WRe3ON7H4 (space group Pmc21) by HSE06 => calculated band gap 0.8 eV
Mo2Ta5Pd2N6 (space group R3m) by r²SCAN+rVV10 => density 13.38 g/cm³, energy above competing phases 34 meV/atom, cohesive energy 7.12 eV/atom, states at Fermi level 0.22 per eV per atom
Zr2N2Po (space group C2/c) by HSE06 => calculated band gap 0.9 eV
MnHgTeO6(0001) (space group P312), on: anion by r²SCAN+U => adsorption energy of H on an anion -1.18 eV
Pt (space group P63/mmc) by LDA => shear modulus 61 GPa, Young's modulus 172 GPa [measured: Pt (fcc, Fm-3m): shear modulus = 61 GPa, Young's modulus = 169 GPa (293 K, dynamic)]
K2TeSe2 (space group Cmc21) by r²SCAN+rVV10 => density 3.86 g/cm³, energy above competing phases -48 meV/atom, cohesive energy 2.92 eV/atom
Ir2BaC (space group P4/mmm) by r2SCAN => shear modulus 49 GPa, Young's modulus 129 GPa
Ga10Zn3As4Te12 (space group P-43n) by r²SCAN+rVV10 => volume 28 Å³/atom
In2CuAsTe2 (space group I-4m2) by r²SCAN+rVV10 => density 5.90 g/cm³, energy above competing phases 2 meV/atom, cohesive energy 3.25 eV/atom
In7Cd6Ag4Li3S20 (space group I-4), neutral silver vacancy, Ag-rich by r²SCAN+rVV10 => formation energy 1.4 eV
Mo2Ga3S7 (space group P-6) by r2SCAN => volume 22 Å³/atom
BiPS4 (space group Ibca) by derived from HSE06, and from the study of self-trapping (r²SCAN+rVV10, with the carrier's self-interaction removed), with any spin-orbit correction => calculated band gap, with any spin-orbit shift, less the depth of the self-trapped hole's level 0.85 eV
Zn2Pd6B (space group Fm-3m), neutral zinc vacancy, Zn-rich by r2SCAN => formation energy 2.5 eV
Ti4AlN4(10-11) (space group P63/mmc) by r2SCAN => surface energy 2.7 J/m2
Ba2As(0001) (space group P-3m1) by r²SCAN+rVV10 => surface energy 0.3 J/m2
AgAsO2F2 (space group Cmmm) by HSE06 => calculated least direct gap 3.14 eV